DFT results

crystal; space group; functional; C11 [GPa]; C12 [GPa]; C13 [GPa]; C22 [GPa]; C23 [GPa]; C33 [GPa]
orthorhombic Ba₂F₅; #72; r2SCAN; 97.1; 40.4; 48.6; 82.8; 44.8; 115